crystal  space group  system  theory  remark  result
InB$_4$Sb$_5$  Cm  V$_{B}^{0}$ (site 1 of 2), supercell size: 30 atoms  r²SCAN+SOC  -  DOS near E$_F$ (about ±0.4 eV) 0.155 states/eV per atom
Pd$_3$NiSe$_8$  C2/m  two-dimensional crystal, 1L nanosheet  HSE06+D3(BJ)  -  EA 4.77 eV
IrCoGe2  Fm-3m  (110) surface, 8.5 Å film  SCAN+rVV10  doubtful  spin polarization near E$_F$ 5.80 %
Sr$_2$ScNbO$_6$  C2/m  O$_{i}^{0}$, 30-atom host supercell, chemical potentials taken from the elemental phases  r²SCAN+rVV10  doubtful: it includes the strain energy of another functional's geometry  formation energy E$_f$ 0.93 eV
MgLaNi$_2$Si$_2$  P$\bar{3}$m1  (11$\bar{2}$0) surface, 4.1 Å thick  HSE06  -  DOS near E$_F$ (about ±0.2 eV) 0.531 states/eV per atom
SrCuO$_2$  Cmcm  (100) surface, 3.6 Å thick  r2SCAN  -  surface energy γ 0.86 J m⁻²
Cu2SiO3  Cmc21  (110) surface, 14.0 Å film  HSE06  -  computed bandgap energy 2.57 eV
Mg6SiO8  Fm-3m  neutral O vacancy (6-fold site), 60-atom cell  HLE16  -  computed max. energy gap near E$_F$ 3.630 eV; computed E$_{LUMO}$ − E$_{HOMO}$ 3.630 eV
InBi  P$\bar{6}$m2  (11$\bar{2}$0) surface, 8.6 Å thick  optPBE-vdW  doubtful  DOS near E$_F$ (about ±0.2 eV) 0.547 states/eV per atom
Pb2HgSnTe2Se2  P2/m  -  r2SCAN  -  average volume per atom 30.2 Å³ per atom
In$_3$GaSe$_3$S  R3m  V$_{Se}^{0}$ (site 1 of 3), supercell size: 32 atoms  r²SCAN+D4  -  computed max. energy gap near E$_F$ 0.576 eV; computed E$_{LUMO}$ − E$_{HOMO}$ 0.576 eV
ordered InP$_{0.75}$Sb$_{0.25}$  R3m  V$_{Sb}^{0}$, 32-atom host supercell, chemical potentials taken from the elemental phases  PBEsol  doubtful  formation energy E$_f$ 1.43 eV
1T-TiTe$_2$  P$\bar{3}$m1  Co$_{Ti}$, substitution level 1/9  HSE06  -  DOS near E$_F$ (about ±0.4 eV) 0.232 states/eV per atom
Pd$_2$Cu$_3$Ga$_8$  Cmmm  (010) surface, 12.3 Å thick  r2SCAN  -  surface energy γ 1.15 J m⁻²
SnGeSi  P$\bar{3}$m1  -  r2SCAN  -  length of lattice vector a 4.130 angstrom; lattice constant c 10.41 angstrom
Rh$_5$NiIn$_6$  P2/m  (001) surface, 13.7 Å thick  PBEsol  -  surface energy γ 1.22 J m⁻²